Formula; Space group; Case; measured; Theory; Remark; Result
BeN2Ti4; Cmcm; -; -; DFT-PBEsol; -; bulk modulus K 197 GPa
ThSi2-type YSi2; I41/amd; -; -; r2SCAN+rVV10; -; bulk modulus K 94 GPa
CdCu2GeTe4; I-42m; -; density = 6.05 g/cm³ (tetragonal); r2SCAN+rVV10; -; "density 6.06 g/cm3; energy relative to competing phases 13 meV/atom; cohesive energy per atom 3.16 eV/atom"
wurtzite-stannite Cu2HgS4Si; -; (010) surface plane; -; HSE06, as a correction to r2SCAN+rVV10; -; "HSE06 ionisation potential (IP) for the lowest-energy facet 5.86 eV; electron affinity χ calculated with HSE06 4.18 eV"
Cu7PS6; P213; -; -; DFT-r2SCAN; -; "conduction-band density of states effective mass 0.63 m_0; hole density-of-states effective mass 9.90 m_0; smallest splitting between the lowest and next conduction bands near the conduction band minimum 0.68 eV; electron effective mass in the lightest direction 0.66 m_0; electron effective mass in the heaviest direction 0.66 m_0; energy of the lowest opposite-spin conduction state above the conduction band minimum 0.00 eV"
Li2NiO4Sn; P2/m; -; -; DFT-HSE06; -; computed band gap Eg 3.87 eV
MgHgSeS; R3m; -; -; r2SCAN+rVV10; -; net magnetic moment μ 0.00 μ_B/atom
As3Ge2Sn; C2/m; (20-1) surface plane; -; optB86b-vdW; -; IP 4.91 eV
yttrium dichloride (YCl2); R3m; -; -; r2SCAN+D4; -; mean atomic volume 25.9 Å³ per atom
LaO9V3; P2_1/m; (010) surface plane; -; DFT-r2SCAN; -; surface energy 0.53 J/m²
ErSiO; R-3m; -; -; DFT-HSE06; 4f levels left out; computed band gap Eg 1.22 eV
Ce3Pt4; R-3; -; -; DFT-r2SCAN; -; formation energy from the elements -1.18 eV/atom